Computed values

With r2SCAN+rVV10, we obtain for a Ba_Mo center in 3R-molybdenum disulfide (remark: this charge state isn't settled) a nearest-neighbour Ba–S distance, charge state -3 of 2.72 Å and a barium displacement from the lattice site in the -3 charge state of 0.48 Å.